We ran PBEsol on the band of the rock of CH3 bonded to Ge (2 modes per cell) at the reacting site after the step SiH3CH3(g) → SiH3* + CH3* (at the two atoms of one dimer (bare Ge and bare Ge)) on Si(001)-2×1 with adsorbed H on all spectator sites (lateral cell size 2.4 nm²) (remark: the product may have lower forms) and found that its ω_harm (intensity-weighted mean) is 758 cm^-1.

When the aqueous Si(OH)F2-OSiH3 + F⁻ reaction (Si–O cleavage, SiO2 cluster model) (2 additional explicit H₂O, etchant at 1 mol L⁻¹, associative reaction path) is calculated with r²SCAN-D4/SMD//B3LYP-D4 (remark: this method missed its lab check), the ΔG_RC relative to isolated reactants (T = 25 °C) is -13.2 kJ/mol, the Gibbs free energy of the first transition state (Si-F bond formation) relative to the separated reactants at 25 °C is -1.0 kJ/mol, the ΔG(INT1, adduct) at 25 °C relative to separated reactants is -31.5 kJ/mol, the ΔG(separated reactants → adduct Int2) at 25 °C is -1.6 kJ/mol, the free energy of TS3 with respect to the isolated reactants at 25 °C for Si–O bond cleavage with 2 hydrogen transfers is 30.1 kJ/mol and the ΔG(separated reactants → product complex) at 25 °C is -27.9 kJ/mol.

When the reaction MoCp(CO)2(NO)* + O* → Mo(cyclo[CCHCHCHCH])(CO)2(NO)* + OH* on Mo(321) is calculated with RPBE//rev-vdW-DF2, the activation barrier with respect to the separately adsorbed reactants is 2.12 eV.

When P substituting for Ti at the (113) twin boundary in C54 TiSi2 (solute density 2.79 per nm², axis labels chosen so that a < b < c) is calculated with PBEsol + Landauer transport (remark: the same calculation in r2SCAN missed its lab check on pure metals' clean boundaries; may not be converged), the added area-specific resistance vs. the undoped boundary is 0.73 fΩ m², the Sharvin-corrected specific resistance is 2.39 fΩ m², the mean electron reflection probability is 58.9 % and the conductance per area from the Landauer formula is 0.2464 ×10¹⁵ S/m².

We ran DD-PBE0 on HSE06 geometries on N on O's site in Si2N2O (space group Cmc21) (charge 0, spin 1/2, about Cs symmetry, nucleus: Si with 1 O at 1.62 Å and 3 N at 1.72 to 1.73 Å, 3.87 Å from the atom with the most spin, mean of 2 alike) and found that its Voronoi atomic spin population ρ is 0.000 electrons.

When a Cl atom (bonded to Ta; Cl-Ta 2.25 Å) of intact adsorbed TaCl5 on α-cristobalite SiO2(101) with 4.9 single silanols per nm² (coverage 0.61 per nm²) is calculated with PBEsol ΔSCF on r²SCAN+rVV10 geometries (remark: its lab check passed, but had no case like this), the Cl 2p3/2 binding energy (referenced to the vacuum level of the adsorbate-free surface, calibrated to one measured line) is 205.26 eV.

When a cobalt substitutional on aluminum in cubic Al3Sc (space group Pm-3m) is calculated with r2SCAN, the net Bader charge of cobalt is -1.06 e, the Co site moment, m(Co) is 1.51 μB, the relaxation volume is -4.8 Å^3, the nearest Co–Al separation is 2.77 Å and the nearest Co–Sc separation is 2.90 Å.

When an F atom (bonded to W; one of 6 alike) of intact adsorbed WF6 on β-Si3N4(0001) surface with 6.0 NH2 and 6.0 NH groups per nm² (adsorbed at an areal density of 0.67/nm²) is calculated with r²SCAN on r²SCAN+rVV10 geometries (remark: less sure, as electrons probably drifted into a level that the hole pulls down), the Bader atomic charge q(F) in the core-hole final state, hole charge counted is 0.03 e and the increase in the adsorbate's Bader electron population with the core hole (an overestimate of the charge transfer) is 0.16.

We ran r²SCAN+rVV10 on hydroxylated wurtzite ZnO(0001) (5.6 bridging OH per nm²) with adsorbed PH3 (molecular adsorption, coverage 0.92 nm⁻²) (remark: not checked against measurements; the slab has an unscreened polarization field; a bond of the surface opens) and found that its E_ads (negative for stable adsorption) is -0.49 eV.

We ran r²SCAN-D4//ωB97X-D3(BJ) on H⁻ production by DEA to gas-phase SbH2Br with SbHBr as the neutral fragment (remark: not checked against measurements) and found that its 0 K thermochemical threshold energy is 1.92 eV.

We ran PBE0-D3(BJ)//ωB97X-D3(BJ) on the gas-phase EI fragmentation pathway SbCl2(NCO) + e⁻ → [SbCl2]⁺ + NCO + 2e⁻ (remark: not checked against measurements) and found that its 0 K thermochemical threshold energy is 11.65 eV.

We ran r²SCAN on r²SCAN+rVV10 geometries on an N atom (bonded to C and N, and to Al of the surface) of intact adsorbed 1,2,4-triazole on a-Al2O3 functionalized with OH at 7.2 groups/nm² (adsorbed at an areal density of 0.90/nm²) (remark: one small patch, and a learned potential made the glass; the surface is metastable, as it has a lower form) and found that its ground-state Bader charge of N is -0.91 e, its Bader atomic charge q(N) in the core-hole final state, hole charge counted is -0.87 e and its increase in the adsorbate's Bader electron population with the core hole (an overestimate of the charge transfer) is 0.11.

When the etch step (*Ge)2(*SiH)GeH + H2O2(g) → (*Ge)2GeH(OH) + *SiH(OH) (H2O2 breaking the Ge-Si dimer bond) on 2×1-reconstructed Si0.5Ge0.5(100) surface, one H per dimer atom (lateral cell area of 1.22 nm²) is calculated with r²SCAN+rVV10 (remark: one random arrangement of the alloy), the ΔE_ZPE for the reaction, from isolated reactants to product is 0.06 eV.

When the aqueous conversion of [Zr(C2H5NO2)(OH)2(H2O)4]²⁺ (dodecahedral, singlet, ligand bound by 2 carboxyl O, protonated at amine N) to [Zr(C2H5NO2)(OH)2(H2O)5]²⁺ (dodecahedral, singlet, ligand bound by 1 carboxyl O, protonated at amine N) (balanced by liquid water; ligand, in any protonation state: glycinate) is calculated with ωB97M-V/SMD//B3LYP-D4 with 12 explicit outer waters and a learned potential's vibrations (remark: not checked against measurements; unsure by about 10 kJ/mol), the change in standard Gibbs free energy at 25 °C is 4.0 kJ/mol.

We ran LDA on t-ZrO2:Ca (P42/nmc) with 3.12% Ca on the cation sublattice and 1.56% charge-compensating V_O on the O sublattice (coherent with the (001) plane of the polar phase at 0% biaxial strain, in its own most stable orientation, one SQS supercell (Zr31CaO63)) (remark: not checked against measurements) and found that its tr(ε_∞)/3 is 5.47.

We ran scalar-relativistic CCSD(T) on an isolated He⁰–Ca⁰ atom pair (lowest-energy electronic solution found, vs. two non-interacting atoms) (remark: not checked against measurements) and found that its interaction energy at a separation of 2 Å is 0.808 eV, its interaction energy at a separation of 2.2 Å is 0.571 eV, its interaction energy at a separation of 2.4 Å is 0.422 eV, its interaction energy at a separation of 2.6 Å is 0.312 eV, its interaction energy at a separation of 2.8 Å is 0.227 eV and its interaction energy at a separation of 3 Å is 0.162 eV.

When a titanium substitutional on aluminum in trigonal Ni2Al3 (space group P-3m1) (Al site, Wyckoff position 2d) is calculated with r²SCAN + defect scattering theory (remark: not checked against measurements), the Tr(Δρ_0)/(3c) (c → 0) is 14.9 μΩ cm per at.%, the Δρ_0,a/c in the dilute limit is 10.7 μΩ cm per at.% and the dilute-limit defect resistivity per at.% for current along c is 23.5 μΩ cm per at.%.

We ran r2SCAN on a Zn atom (bonded to 4 O; 3.95 Å from the defect) at an O vacancy (charge +2; the missing O was bonded to 2 In and 1 Zn; nearest metals Zn at 2.4 Å, Zn at 2.8 Å, In at 2.9 Å, Ga at 3.9 Å and Zn at 4.0 Å) in amorphous InGaZnO4 of low density (4.75 g/cm³) (remark: such values missed their lab check; a learned potential made the glass; includes a lasting rearrangement of the glass; the sign means little, as η is near 1) and found that its ⁶⁷Zn quadrupole coupling C_Q (eQV_zz/h) is 12.7 MHz and its electric-field-gradient (EFG) asymmetry η is 0.92.

We ran r²SCAN+rVV10//rev-vdW-DF2 on the surface dissociation step N2H4* + * → NH2NH* + H* on N/Ti-terminated TiN(100) (remark: the same calculation in rev-vdW-DF2 missed its lab check) and found that its activation energy from the adsorbed reactant is 0.67 eV and its apparent activation energy relative to the gas-phase reactant is -0.52 eV.

When the initial uptake of tricarbonyl(1,3-cyclohexadiene)ruthenium after the inhibitor bis(dimethylamino)dimethylsilane (100 Pa; a full layer wherever it stays) on bare Ru(0001) versus amorphous SiO2 with 4.1 OH per nm² (precursor at 10 Pa) is calculated with transition-state theory on rev-vdW-DF2//r²SCAN+rVV10 (no better than guessing on published processes) (remark: this method missed its lab check on sticking probabilities; first steps on ideal surfaces, not a film's selectivity; one patch of a glass that a learned potential made; the slab has a lower form; this approach missed its lab check on selectivity; uptake on Ru(0001) is rough; uptake on SiO2 may be too high), the orders of magnitude by which uptake on Ru(0001) is faster than on SiO2 at 150 °C is 5.4 and the orders of magnitude by which uptake on Ru(0001) is faster than on SiO2 at 250 °C is 4.0.

We ran HISS on a fluorine substitutional on oxygen next to a hydrogen interstitial in monoclinic HfO2 (space group P21/c) (3-coordinate O site, mean O–Hf bond length 2.08 Å, spin-only moments 1 μB (charge +1) and 0 μB (charge 0), charge +1 in a higher-lying local minimum) (remark: one charge is never the lowest (negative U)) and found that its mass-weighted atomic displacement between the relaxed +1 and 0 charge states is 3.79 amu^½ Å and its maximum atomic displacement between charge states +1 and 0 is 0.85 Å.

When an In atom (neighbours O at 2.12, 2.13, 2.18, 2.20 and 2.34 Å; H at 1.86 Å; nearest metal In at 3.04 Å; 1.86 Å from the defect) at interstitial H (charge -1; as H on metal; nearest metals In at 1.9 Å, In at 2.0 Å, Ga at 2.6 Å, Ga at 3.1 Å and In at 3.1 Å) in In-Ga-Zn oxide (amorphous, 2:2:1 metal atomic ratio) is calculated with LAK on r²SCAN geometries (remark: such values missed their lab check, which had only other elements; a learned potential made the glass; usually not the lowest form at this charge), the nuclear quadrupole interaction constant C_Q(¹¹⁵In) is -119 MHz and the electric-field-gradient (EFG) asymmetry η is 0.36.

We ran r2SCAN on the O-decorated coherent Ir(111)/Ru(0001) interface (0.77 nm² of interface per solute atom, supercell with 1:1 surface cells, rotation angle 0°, in-plane strains in Ru of 0.5% and 0.5%) (remark: not checked against measurements; an idealized interface, with no sites tried inside the Ru; the conductor would break within itself first) and found that its energy change on moving the solute from a substitutional site in bulk iridium to the ruthenium fracture surface (negative if bound) is -4.96 eV.

We ran PBEsol on rescaled r²SCAN geometries on an isolated 1.1 nm thick (11-20) slab of hexagonal Os (space group P63/mmc) (number of atomic layers N = 8) (remark: the relaxation wasn't fully converged; functionals differ widely on its moments) and found that its highest atom-resolved magnetic moment is 0.00 μB.